rVV10 predicts that orthorhombic LuAt₃ (Cmcm) has a formation energy from the elements of -1.20 eV/atom.

DFT (PBEsol) gives trigonal LiScS₂ (P3̄m1) a formation energy from the elements of -1.82 eV/atom.

DFT (PBEsol) gives orthorhombic SnPb₃Se₂Te₂ (Fmm2) a formation energy from the elements of -0.40 eV/atom.

MS0 predicts that rhombohedral Cr₃N₂ (R3̄m) has a formation energy from the elements of -0.25 eV/atom.

r2SCAN+rVV10 predicts that rhombohedral TaMo₂CrO₆ (R3) (remark: doubtful) has a formation energy from the elements of -2.10 eV/atom.

DFT (PBEsol) predicts that hexagonal ScIn₃O₆ (P6̄m2) has a formation energy from the elements of -2.09 eV/atom.

MS0 predicts that Ga2Al2BP5 (R3m) (remark: doubtful: it includes the strain energy of another functional's geometry) has a formation energy from the elements of -0.44 eV/atom.

LAK gives tetragonal ScZrTi₂Bi₂ (I4mm) (remark: doubtful: it includes the strain energy of another functional's geometry) a formation energy from the elements of -0.22 eV/atom.

AM05 gives orthorhombic Sc₂HfP₂ (Immm) a formation energy from the elements of -1.08 eV/atom.

PET-MAD-S 1.6 (machine-learned potential) gives trigonal AlB₂P₂Sb (P3m1) a formation energy from the elements of -0.08 eV/atom.

DFT (r2SCAN) gives monoclinic CuAlSTe (Cc) a formation energy from the elements of -0.66 eV/atom.

DFT (r2SCAN) predicts that orthorhombic RuCu₅ (Cmmm) has a formation energy from the elements of 0.19 eV/atom.

DFT (r2SCAN) gives Ga5AlP4Sb2 (Pmm2) a formation energy from the elements of -0.40 eV/atom.

PET-OMat-S+D3(BJ) (machine-learned potential) predicts that orthorhombic Hg₂SSe (Pmc2₁) has a formation energy from the elements of -0.17 eV/atom.

DFT (r2SCAN) predicts that tetragonal Zn₄SSe₂Te (I4̄) has a formation energy from the elements of -0.79 eV/atom.

PBEsol+SOC gives orthorhombic WRh (Pmma) a formation energy from the elements of -0.17 eV/atom.

optB88-vdW gives K2Li2HfTe4 (C222) a formation energy from the elements of -1.05 eV/atom.

DFT (PBEsol) gives Cd3ZnS2Te2 (P3m1) a formation energy from the elements of -0.49 eV/atom.

PET-OMat-S (machine-learned potential) gives LaPtZn (P-6m2) a formation energy from the elements of -0.88 eV/atom.

DFT (LDA) predicts that KTlSi (P-6m2) (remark: doubtful: it includes the strain energy of another functional's geometry) has a formation energy from the elements of 0.06 eV/atom.

optB88-vdW predicts that triclinic Al₄SeS₃H₄ (P1) (remark: doubtful: the cell isn't fully relaxed) has a formation energy from the elements of -0.73 eV/atom.

DFT (LDA) predicts that hexagonal MgZnAl (P6̄2m) has a formation energy from the elements of -0.08 eV/atom.

DFT (r2SCAN) gives tetragonal LiCu₂SbS₄ (I4̄2m) a formation energy from the elements of -0.55 eV/atom.

PET-MAD-S 1.6 (machine-learned potential) predicts that Cs4Au2PSb (Amm2) has a formation energy from the elements of -0.61 eV/atom.

r2SCAN+D3(BJ) predicts that monoclinic YAuS₂ (P2/m) has a formation energy from the elements of -1.49 eV/atom.

PET-OMat-S (machine-learned potential) predicts that monoclinic Ca₂HfZrAs₄ (P2/m) has a formation energy from the elements of -1.15 eV/atom.

optB88-vdW predicts that Pt10PdAu (C2/m) (remark: doubtful: it includes the strain energy of another functional's geometry) has a formation energy from the elements of 0.04 eV/atom.

r2SCAN+SOC gives Mg4SSeTe2 (Amm2) a formation energy from the elements of -1.27 eV/atom.

PET-OMAD-S (machine-learned potential) gives AgIn4AlSe8 (P-42m) a formation energy from the elements of -0.51 eV/atom.

DFT (LDA) gives orthorhombic Ru₂CdAl₃ (Cmmm) a formation energy from the elements of -0.40 eV/atom.

DFT (r2SCAN) gives rhombohedral CaYSbS (R3m) a formation energy from the elements of -1.80 eV/atom.

hybrid DFT (HSE06) gives tetragonal AuNi₅Sn₂ (I4/mmm) (remark: doubtful: it includes the strain energy of another functional's geometry) a formation energy from the elements of -0.10 eV/atom.